DFT results

trigonal Al$_{2}$Ga$_{3}$BAs$_{6}$ (space group P3m1, no. 156), germanium-for-aluminum substitution (site 1 of 2), 1 out of 6; LDA (remark: doubtful: it includes the strain energy of another functional's geometry); substitution energy E$_{sub}$ 1.63 eV
Ge7Si5 (space group Pm), neutral Ge vacancy (site 6 of 7), 24-atom cell, Si-rich; HSE (remark: doubtful: it includes the strain energy of another functional's geometry); ΔE$_{f}$ 3.94 eV
orthorhombic WTaSe$_{4}$ (space group Pmma, no. 51), ultrathin sheet, 2L; LDA; calculated band gap 0.00 eV
monoclinic Zn$_{7}$Mg$_{2}$Sr$_{3}$ (space group C2/m, no. 12); r²SCAN; separation of the closest pair of atoms 2.771 angstrom
rhombohedral TiHf$_{2}$Te$_{6}$ (space group R$\bar{3}$, no. 148); r2SCAN+D3(BJ); lattice parameter a 6.772 angstrom; c 20.12 angstrom
tetragonal SnCdSb$_{2}$ (space group I$\bar{4}$2d, no. 122); PET-MAD-S 1.6 (machine-learned potential); bulk modulus B$_{0}$ 42 GPa
tetragonal RhPdCaGe$_{2}$ (space group I$\bar{4}$m2, no. 119), neutral germanium monovacancy, 25 atoms per supercell; r²SCAN; mean density of states in a window of roughly ±0.4 eV centred on E$_{F}$ 0.501 states/eV per atom
tetragonal Pd$_{8}$Co (space group I4/mmm, no. 139); GGA-PBEsol; mean density of states in a window of roughly ±0.4 eV centred on E$_{F}$ 1.379 states/eV per atom; spin polarisation near the Fermi level -38.85 %; maximum site-projected spin moment 2.174 Bohr magnetons
hexagonal ZnAgHf (space group P$\bar{6}$2m, no. 189), neutral silver on the hafnium site, 27-atom supercell, elemental reference states; r2SCAN-L (remark: doubtful: it includes the strain energy of another functional's geometry); ΔE$_{f}$ 0.62 eV
tetragonal Al$_{8}$NiY$_{2}$ (space group P4/mmm, no. 123), neutral yttrium monovacancy, 33 atoms per supercell; BEEF-vdW; mean density of states in a window of roughly ±0.4 eV centred on E$_{F}$ 0.320 states/eV per atom
tetragonal Zn$_{2}$AuCu$_{5}$Y$_{8}$ (space group I4/mmm, no. 139); HSE; mean density of states in a window of roughly ±0.4 eV centred on E$_{F}$ 0.548 states/eV per atom
monoclinic WAs$_{2}$ (space group C2/m, no. 12), iridium-for-tungsten substitution, 1 out of 12; r²SCAN; substitution energy E$_{sub}$ 0.27 eV